According to DFT-r2SCAN, the InIrHf (10-10) surface in P-62m (22.1 Å thick) has a surface energy of 1.9 J/m².
At the PET-OMat-S (machine-learned potential) level, the (010) surface of Cd3Se2Te in Cc (11.4 Å film) shows a surface energy of 0.2 J/m².